DFT results

formula; symmetry; theory; remark; alloy formation enthalpy from the Immm parent compounds Cs₂CaClI₃ and Rb₂CaClI₃ [meV per atom]
orthorhombic CaClCsI₃Rb; Imm2; MACE-MPA-0 (machine-learned potential); doubtful: the cell and its end members may not have kept one structure; 1.032